Relaxed structures from a DFT study of O on P's site at the In core of the 30° Shockley partial in InP (F-43m)

They can include metastable forms and reference structures, such as a clean host or a free molecule. Learned potentials proposed many of the starting structures, and made any amorphous part.

The defect in the dipole's cell (In288OP287, net moment 1 μB), relaxed in r2SCAN:
576
Lattice="22.3452 -20.4671 0.9988 21.172 20.4671 -0.9253 0 0 16.707" pbc="T T T"
P 13.005 9.793 -0.404
In 27.552 7.217 -0.26
P 27.515 9.773 -0.258
In 15.433 10.639 -0.276
In 29.912 10.635 -0.342
P 15.462 13.202 -0.253
P 17.896 6.39 -0.226
P 25.146 6.372 -0.196
In 20.317 7.227 -0.19
P 20.286 9.783 -0.205
In 22.7 10.627 -0.202
P 22.7 13.184 -0.161
In 17.889 14.044 -0.171
In 25.106 14.034 -0.197
In 25.225 3.816 -0.132
P 17.961 16.602 -0.077
P 25.13 16.59 -0.112
In 20.385 17.471 -0.054
In 15.861 0.443 0.035
In 22.943 0.414 0.027
P 13.523 -0.48 0.141
In 28.003 -2.979 0.237
In 13.55 -3.036 0.294
P 30.53 -7.224 0.393
P 32.983 -3.737 0.376
In 11.178 -6.57 0.484
In 32.949 -6.317 0.486
P 11.228 -4.053 0.495
P 8.739 -7.289 0.62
In 6.347 -3.009 0.74
In 35.422 -2.936 0.86
P 6.392 -0.444 0.874
In 4.057 0.468 0.995
P 42.952 -0.437 1.1
In 40.555 0.426 1.167
P 4.4 3.003 1.245
P 35.627 -0.41 1.292
In 6.854 3.833 1.306
P 6.918 6.39 1.421
In 35.909 3.875 1.515
P 35.962 6.429 1.549
P 9.976 -0.638 1.633
P 33.511 3.097 1.575
In 9.357 7.208 1.617
P 11.892 2.923 1.719
In 31.168 7.236 1.659
P 31.14 9.794 1.712
In 11.793 10.675 1.666
In 14.304 3.828 1.846
P 14.245 6.386 1.765
P 28.772 6.377 1.815
P 16.652 9.791 1.824
In 26.314 10.623 1.839
P 26.457 2.971 1.947
In 28.869 3.819 1.856
P 21.528 6.376 1.905
In 16.67 7.232 1.853
In 23.941 7.221 1.894
P 23.906 9.778 1.884
In 19.075 10.634 1.883
P 19.091 13.192 1.921
P 26.307 13.18 1.876
In 21.506 14.044 1.937
P 31.263 -0.458 1.984
P 19.188 2.977 1.956
In 21.603 3.821 1.972
P 21.564 16.603 2.031
In 23.975 17.468 2.003
P 24.179 -0.441 2.113
In 12.245 0.411 2.144
In 19.351 0.427 2.137
In 26.579 0.418 2.079
In 21.903 -16.623 2.238
P 16.949 -0.427 2.186
P 19.486 -17.479 2.27
P 21.993 -14.065 2.33
In 24.411 -13.214 2.339
In 21.995 -6.393 2.339
P 21.931 -3.837 2.263
In 17.103 -2.981 2.299
In 24.346 -2.992 2.271
In 33.513 0.657 2.316
In 17.19 -13.197 2.395
P 24.44 -10.654 2.37
P 17.199 -10.642 2.424
In 19.607 -9.796 2.374
In 26.861 -9.809 2.417
P 19.583 -7.239 2.357
P 26.855 -7.25 2.386
In 14.753 -6.408 2.446
P 14.71 -3.85 2.408
P 29.233 -3.841 2.359
In 31.653 -2.953 2.397
In 29.277 -6.397 2.462
In 9.963 -3.104 2.478
P 31.725 -10.684 2.562
In 12.373 -9.826 2.562
P 12.357 -7.275 2.607
P 34.163 -7.217 2.602
In 7.535 -6.44 2.716
In 36.599 -6.401 2.832
P 7.56 -3.887 2.778
In 7.822 0.429 2.805
P 36.661 -3.844 2.93
In 39.106 -3.01 3.022
P 2.968 -0.439 3.102
P 39.37 -0.462 3.242
In 0.578 0.435 3.162
In 36.981 0.37 3.357
P 8.13 2.93 3.379
P 37.091 2.956 3.563
In 10.59 3.726 3.746
In 32.386 3.965 3.73
P 10.582 6.311 3.728
In 34.776 7.265 3.655
P 32.352 6.496 3.771
In 12.999 7.215 3.836
P 13.004 9.789 3.775
In 29.936 10.638 3.813
In 27.568 7.227 3.909
P 27.531 9.784 3.914
In 15.431 10.638 3.906
P 15.454 13.201 3.935
P 15.53 2.973 3.972
P 30.043 2.959 3.951
In 17.959 3.82 4.03
In 25.24 3.818 4.031
P 17.89 6.378 3.954
P 25.161 6.375 3.976
In 20.312 7.222 3.989
P 20.288 9.781 3.972
In 22.704 10.631 3.977
P 22.716 13.192 4.015
In 17.88 14.041 4.014
In 25.126 14.048 3.98
In 30.127 0.382 4.113
P 22.832 2.971 4.064
P 17.943 16.599 4.118
P 25.19 16.611 4.063
In 20.363 17.463 4.13
P 27.736 -0.454 4.203
P 20.589 -0.435 4.211
In 15.663 0.427 4.237
In 22.985 0.419 4.195
P 23.112 -17.473 4.325
In 25.536 -16.614 4.337
In 20.724 -2.988 4.347
In 18.308 -16.629 4.388
P 25.621 -14.057 4.432
In 20.791 -13.21 4.427
P 23.207 -7.244 4.436
In 18.379 -6.394 4.449
P 18.321 -3.839 4.38
P 25.565 -3.848 4.38
In 27.984 -2.997 4.422
P 13.223 -0.435 4.369
P 18.384 -14.066 4.469
In 28.047 -13.21 4.5
P 20.81 -10.65 4.461
P 28.088 -10.648 4.517
In 16.002 -9.8 4.524
In 23.225 -9.801 4.456
P 15.977 -7.247 4.518
In 25.627 -6.403 4.463
P 32.99 -3.731 4.545
In 13.477 -2.987 4.475
P 13.603 -10.658 4.617
In 30.516 -9.797 4.63
P 30.532 -7.224 4.569
In 11.116 -6.363 4.669
In 32.952 -6.314 4.662
P 11.059 -3.77 4.688
P 8.738 -7.271 4.79
In 6.434 -3.003 4.91
In 35.454 -2.969 5.025
P 6.735 -0.442 4.999
In 4.288 0.427 5.138
In 33.596 0.661 5.118
P 42.878 -0.444 5.295
In 40.488 0.428 5.376
P 4.434 2.983 5.41
P 35.834 -0.47 5.489
In 6.875 3.817 5.463
P 6.928 6.379 5.584
In 35.948 3.898 5.666
P 35.979 6.446 5.733
P 33.558 3.118 5.826
In 9.36 7.207 5.786
In 11.793 10.677 5.842
P 11.841 2.888 5.926
P 14.23 6.363 5.947
In 31.147 7.289 5.879
P 31.134 9.832 5.902
In 14.274 3.797 6.034
In 28.83 3.825 6.026
P 28.766 6.384 5.995
In 16.658 7.219 6.029
P 16.648 9.781 6.002
In 26.32 10.613 6.014
P 19.203 2.979 6.13
P 26.433 2.967 6.132
In 21.62 3.82 6.148
P 21.535 6.375 6.08
In 23.95 7.215 6.067
P 23.909 9.772 6.059
In 19.072 10.627 6.058
P 19.094 13.186 6.095
P 26.303 13.168 6.058
In 21.509 14.043 6.109
P 31.481 -0.377 6.189
P 21.572 16.602 6.197
In 23.982 17.477 6.16
P 16.973 -0.434 6.283
P 24.161 -0.444 6.309
In 19.369 0.428 6.272
In 26.555 0.414 6.283
In 21.915 -16.617 6.427
P 19.505 -17.48 6.469
P 21.996 -14.058 6.51
In 24.41 -13.2 6.518
P 24.444 -10.642 6.548
P 19.583 -7.235 6.543
In 21.995 -6.392 6.522
P 14.712 -3.855 6.535
P 21.929 -3.837 6.451
P 29.261 -3.815 6.532
In 17.105 -2.986 6.455
In 24.342 -2.994 6.454
In 17.208 -13.187 6.571
P 17.204 -10.633 6.609
In 19.612 -9.79 6.556
In 26.867 -9.797 6.597
P 26.866 -7.236 6.563
In 14.76 -6.411 6.604
In 29.291 -6.378 6.637
In 31.683 -2.904 6.569
In 12.103 0.403 6.565
P 31.727 -10.685 6.737
In 12.378 -9.826 6.698
P 12.362 -7.277 6.696
P 34.159 -7.216 6.781
In 7.535 -6.466 6.904
In 9.927 -3.104 6.917
In 36.593 -6.397 7.023
P 7.531 -3.915 6.998
P 36.641 -3.839 7.136
In 39.081 -2.993 7.211
P 3 -0.427 7.192
In 7.68 0.447 7.232
In 0.603 0.436 7.282
P 39.299 -0.44 7.465
In 36.906 0.455 7.614
P 8.086 2.967 7.58
P 9.931 -0.63 7.743
P 37.096 3.01 7.749
In 34.768 7.287 7.833
In 10.559 3.747 7.942
In 32.373 3.924 7.931
P 10.573 6.326 7.908
P 32.358 6.47 7.949
In 12.995 7.221 8.012
P 13.004 9.794 7.951
In 29.922 10.619 8.016
P 15.559 2.978 8.143
P 30.018 3.002 8.132
P 17.898 6.39 8.128
In 27.564 7.209 8.098
P 20.288 9.782 8.148
P 27.522 9.766 8.097
In 15.433 10.638 8.083
P 15.462 13.202 8.113
In 30.206 0.456 8.233
In 17.974 3.838 8.198
In 25.248 3.814 8.23
P 25.156 6.369 8.161
In 20.319 7.227 8.162
In 22.702 10.626 8.15
P 22.702 13.183 8.192
In 17.889 14.045 8.185
In 25.108 14.032 8.154
P 25.131 16.588 8.24
P 22.834 2.969 8.251
P 17.96 16.603 8.282
In 20.384 17.471 8.301
P 20.545 -0.429 8.396
P 27.809 -0.432 8.356
In 15.861 0.443 8.389
In 22.952 0.416 8.383
P 23.124 -17.474 8.505
In 25.549 -16.615 8.501
In 20.707 -2.981 8.526
P 13.523 -0.48 8.494
In 18.327 -16.618 8.578
P 18.391 -14.057 8.65
P 25.626 -14.058 8.6
In 20.798 -13.204 8.608
P 20.819 -10.645 8.639
In 23.232 -9.796 8.636
P 23.218 -7.238 8.613
In 18.367 -6.386 8.628
In 25.636 -6.393 8.639
P 18.299 -3.829 8.56
P 25.582 -3.836 8.555
In 13.55 -3.036 8.648
In 28.002 -2.979 8.591
In 28.055 -13.222 8.669
P 28.089 -10.656 8.692
In 15.988 -9.79 8.702
P 15.958 -7.234 8.699
P 30.528 -7.227 8.747
P 32.97 -3.738 8.725
P 13.578 -10.624 8.796
In 30.515 -9.801 8.806
In 11.179 -6.571 8.837
In 32.947 -6.319 8.841
P 11.228 -4.054 8.848
P 8.744 -7.301 8.975
In 6.349 -3.011 9.091
In 35.405 -2.922 9.211
P 6.393 -0.446 9.227
In 4.059 0.468 9.349
P 42.951 -0.437 9.457
In 40.554 0.428 9.525
P 4.402 3.004 9.601
P 35.606 -0.387 9.653
In 6.855 3.834 9.66
P 6.919 6.391 9.776
In 35.938 3.898 9.855
P 35.972 6.448 9.907
P 9.976 -0.639 9.986
P 33.523 3.193 10.05
In 9.357 7.21 9.972
In 11.794 10.68 10.021
P 11.892 2.923 10.072
P 14.245 6.386 10.118
In 31.17 7.244 10.076
P 31.143 9.801 10.093
In 14.304 3.828 10.198
P 28.776 6.38 10.187
In 16.671 7.232 10.206
In 23.943 7.221 10.246
P 16.654 9.79 10.179
P 23.908 9.778 10.236
In 19.076 10.634 10.235
In 26.317 10.622 10.19
P 26.308 13.179 10.228
P 19.19 2.978 10.308
P 26.472 2.973 10.326
In 21.605 3.821 10.323
In 28.885 3.824 10.268
P 21.53 6.377 10.258
P 19.093 13.192 10.275
In 21.508 14.044 10.289
P 31.289 -0.438 10.376
In 26.598 0.418 10.436
P 21.566 16.603 10.384
In 23.977 17.468 10.355
P 16.949 -0.426 10.539
P 24.193 -0.436 10.469
In 12.245 0.411 10.497
In 19.351 0.428 10.489
In 21.914 -16.621 10.609
P 21.935 -3.833 10.618
In 24.35 -2.988 10.627
P 19.5 -17.48 10.663
P 21.997 -14.062 10.69
In 17.201 -13.186 10.746
In 24.414 -13.211 10.696
P 24.443 -10.651 10.727
In 19.612 -9.79 10.728
P 19.587 -7.234 10.712
P 26.859 -7.244 10.741
In 21.999 -6.389 10.694
P 29.239 -3.831 10.714
In 17.104 -2.98 10.654
In 33.51 0.735 10.658
P 17.204 -10.633 10.777
In 26.864 -9.804 10.772
In 14.754 -6.406 10.801
In 29.281 -6.389 10.815
P 14.71 -3.848 10.763
In 9.964 -3.105 10.831
In 31.66 -2.945 10.756
P 31.726 -10.681 10.917
In 12.376 -9.822 10.917
P 12.358 -7.272 10.962
P 34.161 -7.21 10.959
In 7.537 -6.442 11.067
P 7.561 -3.889 11.13
In 36.593 -6.381 11.189
In 7.824 0.429 11.158
P 36.644 -3.817 11.29
In 39.096 -3.005 11.375
P 2.97 -0.439 11.456
In 0.58 0.436 11.516
P 39.353 -0.455 11.596
In 36.967 0.383 11.722
P 8.133 2.93 11.732
P 37.028 2.961 11.946
In 34.775 7.274 12.014
In 10.591 3.727 12.099
P 10.584 6.312 12.082
P 13.006 9.791 12.127
P 32.37 6.459 12.18
In 13.001 7.217 12.188
In 29.93 10.65 12.179
P 15.528 2.973 12.324
In 32.489 3.917 12.295
P 17.89 6.377 12.306
P 25.156 6.378 12.332
In 20.311 7.223 12.34
In 27.561 7.234 12.272
P 20.288 9.781 12.324
P 27.528 9.79 12.271
In 15.431 10.643 12.257
In 22.703 10.632 12.328
P 15.454 13.207 12.284
In 25.126 14.049 12.331
P 22.825 2.971 12.418
P 30.104 2.971 12.365
In 17.957 3.819 12.381
In 25.23 3.822 12.39
P 22.716 13.192 12.367
In 17.881 14.045 12.365
P 25.191 16.612 12.415
In 22.982 0.419 12.544
In 30.145 0.393 12.511
P 17.941 16.602 12.468
In 20.362 17.464 12.481
P 20.587 -0.436 12.562
P 27.753 -0.446 12.566
In 15.663 0.427 12.59
P 23.119 -17.473 12.691
In 25.542 -16.612 12.696
P 18.321 -3.84 12.734
P 25.572 -3.842 12.735
In 20.723 -2.988 12.701
P 13.223 -0.434 12.723
In 18.266 -16.632 12.763
P 18.373 -14.071 12.825
P 25.624 -14.055 12.788
In 20.783 -13.213 12.784
P 20.807 -10.652 12.816
In 23.223 -9.801 12.811
P 23.209 -7.242 12.79
In 18.379 -6.395 12.804
In 25.63 -6.399 12.819
In 13.477 -2.986 12.829
In 27.993 -2.989 12.781
In 28.049 -13.207 12.855
P 28.09 -10.644 12.872
In 16.003 -9.802 12.879
P 15.977 -7.249 12.873
P 30.533 -7.216 12.924
P 32.983 -3.72 12.905
P 13.603 -10.654 12.974
In 30.517 -9.791 12.985
In 11.116 -6.361 13.024
In 32.951 -6.305 13.02
P 11.059 -3.769 13.042
P 8.735 -7.262 13.148
In 6.435 -3.002 13.26
In 35.427 -2.915 13.381
P 6.736 -0.441 13.351
In 4.29 0.427 13.491
In 33.58 0.934 13.491
P 42.874 -0.442 13.646
In 40.484 0.429 13.725
P 35.755 -0.395 13.843
P 4.439 2.982 13.766
In 6.879 3.817 13.817
P 6.931 6.38 13.938
In 35.72 3.825 14.02
O 33.573 3.197 14.147
P 35.925 6.384 14.089
In 9.362 7.209 14.14
In 11.795 10.679 14.195
P 11.841 2.888 14.279
P 14.23 6.363 14.3
In 31.148 7.296 14.253
P 31.131 9.837 14.262
In 14.275 3.797 14.387
In 28.818 3.83 14.398
P 21.529 6.376 14.433
P 28.763 6.39 14.352
In 16.659 7.22 14.381
In 23.942 7.219 14.42
P 16.649 9.781 14.351
P 23.904 9.775 14.413
In 19.073 10.627 14.41
In 26.313 10.619 14.368
P 19.095 13.187 14.446
P 26.3 13.174 14.412
P 19.195 2.977 14.482
P 26.424 2.969 14.486
In 21.609 3.821 14.498
In 21.51 14.044 14.461
P 21.572 16.603 14.548
In 23.982 17.477 14.512
P 16.971 -0.435 14.636
P 31.543 -0.297 14.577
In 19.366 0.426 14.623
In 26.54 0.415 14.631
P 24.151 -0.447 14.658
P 19.489 -17.48 14.825
In 21.903 -16.616 14.782
P 21.926 -3.843 14.804
In 17.103 -2.988 14.809
In 24.339 -2.998 14.808
P 21.992 -14.058 14.865
In 17.165 -13.231 14.925
In 24.408 -13.198 14.872
P 24.446 -10.639 14.901
In 19.594 -9.809 14.909
P 19.576 -7.249 14.896
P 26.876 -7.225 14.917
In 21.989 -6.4 14.875
P 14.711 -3.857 14.888
P 29.289 -3.784 14.889
In 31.716 -2.849 14.937
In 12.104 0.404 14.919
P 17.185 -10.667 14.963
In 26.87 -9.789 14.951
In 14.759 -6.413 14.958
In 29.302 -6.354 14.992
P 31.728 -10.683 15.09
In 12.376 -9.826 15.054
P 12.361 -7.277 15.051
P 34.161 -7.213 15.132
In 7.53 -6.456 15.258
In 9.927 -3.103 15.272
In 36.592 -6.383 15.366
P 7.529 -3.908 15.352
P 36.637 -3.821 15.471
P 3 -0.427 15.544
In 39.081 -2.99 15.561
In 0.603 0.436 15.632
In 7.68 0.446 15.585
P 39.297 -0.437 15.813
P 8.088 2.966 15.934
In 36.902 0.441 15.96
P 9.932 -0.629 16.097
P 37.002 3.002 16.069
In 32.497 3.8 16.052
In 34.751 7.279 16.186
In 10.56 3.747 16.296
P 10.574 6.325 16.261
P 32.376 6.377 16.264
P 30.075 3.007 16.446
In 12.996 7.22 16.365
P 15.558 2.977 16.497
In 30.166 0.463 16.579
P 22.817 2.967 16.6
In 17.972 3.838 16.553
P 20.538 -0.433 16.749
P 27.782 -0.434 16.704
P 23.125 -17.475 16.852
In 18.255 -16.627 16.905
In 25.55 -16.615 16.852
P 18.296 -3.834 16.913
P 25.582 -3.838 16.907
In 20.703 -2.985 16.878
P 18.372 -14.069 17.001
P 25.626 -14.058 16.952
In 20.782 -13.213 16.959
In 28.055 -13.221 17.021
P 20.811 -10.654 16.991
P 28.09 -10.655 17.044
In 23.225 -9.801 16.988
P 23.215 -7.243 16.966
In 18.363 -6.392 16.981
In 25.634 -6.395 16.992
P 13.573 -10.634 17.15
In 15.983 -9.801 17.054
P 15.955 -7.243 17.052
In 30.516 -9.799 17.158
